[r2SCAN+rVV10] Hg3I (Cmmm, orthorhombic): ρ = 9.79 g/cm3, signed distance to the hull of all other phases (positive above) = 63 meV per atom, atomization energy per atom = 1.00 eV per atom, DOS(EF) = 0.19 per eV per atom
[r²SCAN] Na2Ca6N3 (R-3m): ρ = 1.90 g/cm3, signed distance to the hull of all other phases (positive above) = 5 meV per atom, atomization energy per atom = 3.37 eV per atom, DOS(EF) = 0.30 per eV per atom
[r²SCAN] AlAuSe4Si (I-4, tetragonal): ρ = 5.56 g/cm3, signed distance to the hull of all other phases (positive above) = 63 meV per atom, atomization energy per atom = 3.67 eV per atom
[r²SCAN] Hg2Na3Pb2Tm (P4/mmm, tetragonal): ρ = 8.35 g/cm3, DOS(EF) = 0.415 per eV per atom
[GGA-PBE] BaZn2 (Imma, orthorhombic): ρ = 5.58 g/cm3, signed distance to the hull of all other phases (positive above) = -3 meV per atom, atomization energy per atom = 1.57 eV per atom, DOS(EF) = 0.58 per eV per atom
[r²SCAN] LaPt3Al2 (P6/mmm): ρ = 11.87 g/cm3, signed distance to the hull of all other phases (positive above) = 0 meV per atom, atomization energy per atom = 5.88 eV per atom, DOS(EF) = 0.31 per eV per atom
[r²SCAN] Hf6RuSb2 (P-62m, hexagonal): ρ = 12.45 g/cm3, signed distance to the hull of all other phases (positive above) = 8 meV per atom, atomization energy per atom = 6.05 eV per atom, DOS(EF) = 0.64 per eV per atom
[r2SCAN+rVV10] GeTe4Tl2Zn (I-42m, tetragonal): ρ = 7.21 g/cm3, signed distance to the hull of all other phases (positive above) = -6 meV per atom, atomization energy per atom = 2.88 eV per atom
[r²SCAN] Pt5Th3 (P-62m, hexagonal): ρ = 15.75 g/cm3, signed distance to the hull of all other phases (positive above) = 4 meV per atom, atomization energy per atom = 7.10 eV per atom, DOS(EF) = 0.46 per eV per atom
[r²SCAN] In3Pb (R-3m): ρ = 8.28 g/cm3, atomization energy per atom = 2.49 eV per atom, DOS(EF) = 0.45 per eV per atom
[rev-vdW-DF2] GePdS3 (C2/m, monoclinic): ρ = 4.24 g/cm3, signed distance to the hull of all other phases (positive above) = -5 meV per atom; vs lab value: GePdS3 (monoclinic): density 4.298 g/cm³ (X-ray density)
[LDA] LiInI4 (I-4): ρ = 4.78 g/cm3